| compound | space group | functional | calculated E_gap [eV] |
|---|---|---|---|
| Ca₁₂Mg₆Sb₄As₂S₉ | C2/m | HSE06 | 1.69 |
| BaIrAs₂ | C2/m | r2SCAN | 0.00 |